{"compound": "InGaZnO₄ (amorphous, quench rate = 3 K/ps)", "system": "Zn atom (bonded to 4 O; 3.43 Å from the defect) at an O vacancy holding two H (charge 0; as two H on metals; the missing O was bonded to 3 In and 1 Zn; nearest metals Zn at 1.9 Å, In at 2.2 Å, In at 2.2 Å, In at 2.3 Å and Ga at 3.1 Å)", "method": "r2SCAN", "remark": "not checked against measurements; a learned potential made the glass; with the core hole its sign may differ", "initial-state Zn 1s binding-energy shift (relative to its element's mean in the defect-free film) [eV]": 0.22, "initial-state Zn 1s binding-energy shift (relative to the same atom without the defect) [eV]": -0.06}